{"compound": "Cr2SrKRbO8", "space_group": "R3m", "method": "PBEsol", "average volume per atom [Å^3/atom]": 15.3}
{"compound": "Al2CuTi3", "space_group": "P2/m", "system": "neutral aluminum antisite on the copper site, 24 atoms/cell", "method": "r²SCAN+D3(BJ)-ATM", "DOS within ~0.4 eV of EF [states/eV per atom]": 0.853}
{"compound": "W2NbGe2Si4(110) slab", "space_group": "I4mm", "system": "9.2 Å thick film", "method": "HSE06", "DOS within ~0.2 eV of EF [states/eV per atom]": 0.415}
{"compound": "In5FeY", "space_group": "P4/mmm", "system": "neutral boron interstitial, 28 atoms/cell", "method": "PBEsol", "DOS within ~0.4 eV of EF [states/eV per atom]": 0.466, "near-EF spin polarization [%]": -5.99, "total magnetization of the cell [μ_B]": 0.211, "highest spin magnetic moment among all atomic sites [μ_B]": 1.690}